DFT (r2SCAN) predicts that PSe4Y5 (space group I4/mmm, tetragonal) has a cell volume per atom of 23.7 A^3/atom. DFT (r2SCAN) gives Ag6SnZn (space group P-1, triclinic) a cell volume per atom of 18.4 A^3/atom.